DFT results

Q: What does HSE06-D3(BJ) on r²SCAN+rVV10 geometries give for a bilayer of HfSSe (S-Hf-Se from the bottom) in AbC AbC stacking (sites lettered from the bottom, anions in capitals) (remark: not checked against measurements)?
A: The electrostatic potential step (vacuum above minus below) is -64.8 mV.